Simulation summary

B3LYP-D4/C-PCM with 12 explicit outer waters gives aqueous [Bi(NH3)3(H2O)3]³⁺ (roughly octahedral, singlet) a mean Bi–N(ammine) distance of 2.378 angstrom, an average Bi–O distance to the coordinated water molecules of 2.617 angstrom, a number of solute–H···OH₂ hydrogen bonds to the outer waters of 12 and a number of H-bonds accepted by the solute from the outer waters of 2.